Computed values

Compound & Symmetry & Method & Result & observed \\
\hline
Br & I4/mmm & rev-vdW-DF2 & unit-cell parameter a 2.857 angstrom; crystal density 4.683 g/cm3; mean nearest-neighbor separation 2.857 angstrom & Br (solid, Cmce): density = 4.1 g/cm³ (solidified) \\
Si3CO8 & C2 & r2SCAN meta-GGA & unit-cell parameter a 7.026 angstrom; cell length b 11.16 angstrom; unit-cell parameter c 4.646 angstrom; crystal density 2.211 g/cm3; mean nearest-neighbor separation 1.520 angstrom; lattice angle β of the conventional cell 112.4 deg & - \\